Simulation summary

harmonic transition-state theory on r²SCAN+rVV10//rev-vdW-DF2 run on reaction Rh(cod)(Cp)* → Rh(cyclo[CH2CH2CHCHCH2CHCHCH])(Cp)* + H* on Rh(111) precovered with 7.6 CO per nm², 1.57 nm² cell, cod: 1,5-cyclooctadiene (remark: the same calculation in rev-vdW-DF2 missed its lab check on clean surfaces' barriers; the barrier may be too high, as the path starts above the reactants' lowest state; the slab's lower magnetic state isn't used; may be too fast, as any rise to the separated fragments isn't counted) finished: decadic logarithm of the forward rate coefficient in s⁻¹ at 200 °C = 0.7, decadic logarithm of the forward rate coefficient in s⁻¹ at 300 °C = 3.0, decadic logarithm of the forward rate coefficient in s⁻¹ at 400 °C = 4.6
r2SCAN run on bixbyite yttria, (N_O–Si_Y) defect complex, charge +4, C1 symmetry, atom: the defect's N, with 2 O, 1 Si and 2 Y as neighbours finished: Einstein wavenumber ν̃_E in the stiffest direction with the remaining atoms held fixed = 818 cm-1, second-highest vibrational wavenumber from the single-atom partial Hessian (all other atoms frozen) = 559 cm-1, ν̃_E (softest axis, all other atoms fixed) = 531 cm-1
RPBE on rescaled r²SCAN geometries run on triniobium aluminide in Pm-3n, #223, freestanding 0.45-nm-diameter nanowire oriented along the [111] direction, 8 atoms per repeat, as Al2Nb6 (remark: this method missed its lab check on elements' work functions; partly reconstructed from the ideal cut) finished: work function Φ = 3.46 eV
HSE06 run on Al2SbAs in P-4m2, P on Sb's site, an ordered alloy finished: shortest P–Al bond length, q = 0 = 2.42 Å, displacement of P from the lattice site in charge state 0 = 0.01 Å
RPBE//r²SCAN+rVV10 run on GaN(0001) with 75% of the surface Ga atoms terminated by NH2 and 25% by NH3, after replacement of 1.0 NH2/nm² with Cl, 1.05 nm² cell (remark: the polar slab has an unscreened field) finished: ΔE_vac vs. the unmodified surface (referenced to the potential deep in the slab) = 0.30 eV
DD-PBE0 run on interstitial H in amorphous Ga-Sn-Zn oxide (Ga:Sn:Zn = 1:2:4), mean over sites (remark: a learned potential made the glass; not checked against measurements) finished: E_CBM - E(1+/1−) = 0.03 eV, energy of the conduction band minimum relative to the (+1/-1) transition level, after any downhill hop at each charge = 0.03 eV, level depth E_C − ε(+1/-1) with charge -1 limited to the hydride form = -0.49 eV
r²SCAN+rVV10 run on one Sc atom on a free-standing graphene membrane with a F-terminated nanopore made by removing one six-membered ring, with 6 rim atoms bearing one F each (remark: this method missed its lab check) finished: saddle-point energy for passing through, measured from the free-atom limit = -1.96 eV, relative energy of the pass-through transition state (zero: Sc atom in its bulk) = 2.24 eV, E_TS for penetration vs. adatom on the pristine sheet = -0.40 eV
r2SCAN run on indium zinc oxide (amorphous, 5 In per 1 Zn), In atom (bonded to 6 O; 3.50 Å from the defect) at an O vacancy (charge +2; the missing O was bonded to 3 In and 1 Zn; nearest metals In at 2.2 Å, In at 2.3 Å, Zn at 2.7 Å, In at 2.7 Å and In at 3.4 Å) (remark: not checked against measurements; a learned potential made the glass; without the cell's charged background, about 0.2 eV higher per unit of positive charge; with the core hole its sign may differ) finished: In 1s XPS binding energy shift (initial-state approximation) referenced to the mean of all In sites in the defect-free film = -0.12 eV, initial-state In 1s core-level binding energy shift relative to the same atom in the defect-free structure = -0.04 eV
binary-encounter-Bethe (BEB) theory on G0W0 levels//ωB97X-D3(BJ) run on gaseous SbI2, name: antimony diiodide (remark: not checked against measurements) finished: electron kinetic energy at the ionisation cross-section peak (E_peak) = 50 eV
HSE06 run on theta-aluminum oxide in C2/m, #12, diffusion of interstitial Au, path: the lowest for long-range travel along one line, charge +1 (remark: not checked against measurements) finished: E_m = 0.37 eV
ωB97M-V//ωB97X-D3(BJ) run on the gas-phase dissociative ionization e⁻ + Cu(OH)(iPr-amd) → Cu(iPr-amd) + OH⁺ + 2 e⁻, iPr-amd: N,N'-diisopropylacetamidinato (remark: not checked against measurements; the double hybrid and the other functionals disagree) finished: thermochemical threshold at 0 K = 16.14 eV
HSE06 run on silicon, (Pt_Si–Na_i) defect complex, in its lowest form at each charge (remark: the spin is unsure) finished: (+1/0) charge transition level above the VBM at -1.5% hydrostatic volume change = 0.544 eV, (+1/0) charge transition level above the VBM at +1.5% hydrostatic volume change = 0.544 eV, E_v-referenced +1/0 charge-state transition energy at -2% biaxial strain in the (001) plane, most favourable orientation = 0.538 eV, E_v-referenced +1/0 charge-state transition energy at +2% biaxial strain in the (001) plane, most favourable orientation = 0.306 eV, (+1/0) charge transition level above the VBM at -1% strain under uniaxial stress along [110], most favorable defect orientation = 0.482 eV, (+1/0) charge transition level above the VBM at +1% strain under uniaxial stress along [110], most favorable defect orientation = 0.493 eV